Simulation summary

crystal	symmetry	case	theory	maximum distance from P to its first-shell neighbors [Å]	out-of-plane strain normal to (001) [%]
Ni2PAsSe6	Cm	-1.2% biaxial strain in the (001) plane	rev-vdW-DF2	2.464	0.870
monoclinic WP2	-	-1% (001) biaxial strain	PBE	2.772	0.659